Calculated properties

r²SCAN run on AuAlSe2 [I-42d] finished: volume = 24.2 Å³ per atom
HSE run on TaHf7 [I4/mmm] finished: volume = 22.1 Å³ per atom
rev-vdW-DF2 run on Hf₂ZrSnS₈ [P1, no. 1] finished: volume = 22.5 Å³ per atom
PET-MAD-S 1.6 (machine-learned potential) run on Ti₃Te [Pm3̄n, no. 223], +1% uniaxial strain along [001] finished: volume = 17.3 Å³ per atom
r2SCAN+SOC run on Ti₂InAl [P4/mmm, no. 123], +1.6% biaxial strain in the (100) plane finished: volume = 17.9 Å³ per atom
mBEEF run on Pt₃HgIn₂ [P4/mmm, no. 123] finished: volume = 17.3 Å³ per atom
BEEF-vdW run on Mo₃Pt₅ [P4/mmm, no. 123] finished: volume = 15.7 Å³ per atom
HSE run on In₂Ga₃P₄As [Cm, no. 8], at 2 GPa finished: volume = 22.2 Å³ per atom
OFR2 run on LiGa₆Al [P4/mmm, no. 123], at 10 GPa finished: volume = 14.5 Å³ per atom
GGA-PBEsol run on CrPt₂Cd [P4/mmm, no. 123], +2.4% uniaxial strain along [110] finished: volume = 15.2 Å³ per atom
rev-vdW-DF2 run on SnGe₈C₇ [P3m1, no. 156] finished: volume = 14.7 Å³ per atom
optPBE-vdW run on ScGe₂GaTe₅ [P3m1, no. 156] finished: volume = 29.5 Å³ per atom